crystal & case & functional & result \\
\hline
TS2 for cleavage of the Si–Ge bond of the SiGe model cluster SiF₃-Ge(GeH₃)₃ by HF in water & 3 further explicit waters, etchant at 1 mol/L, associative path; at this point: Si-Ge breaks & B3LYP-D4/C-PCM & Si-Ge bond distance (bond to the leaving group) 3.251 Å; magnitude of the imaginary wavenumber 67 1/cm \\
INT1 for NH₃-aided hydrolysis of the Si–Ge bond in Si(OH)₃–GeH₃ (SiGe cluster model) in water & 3 further explicit waters, etchant at 1 mol/L, associative path; at this point: adduct & B3LYP-D4/C-PCM & Si-Ge bond distance (bond to the leaving group) 2.405 Å \\